Simulation summary

Crystal, Space group, System, Functional, Result
WNbS₂Se₂, P3m1, "Fe_W, 1 out of 4", PBE+D3(BJ), DOS near EF (about ±0.4 eV) 0.503 states/eV per atom; spin polarization near the Fermi level 18.76 %; net spin magnetization integrated over the cell 1.334 μ_B; highest spin magnetic moment among all atomic sites 1.532 μ_B
Rh5PtB6, R32, -, r²SCAN, DOS near EF (about ±0.4 eV) 0.215 states/eV per atom
LiLaGa6, P4/mmm, -, r²SCAN, DOS near EF (about ±0.4 eV) 0.378 states/eV per atom
Hf2ZrSe3Te3, Cm, "As substituting for Te (next to 3 Hf), 16.7% As", optB88-vdW, DOS near EF (about ±0.4 eV) 0.229 states/eV per atom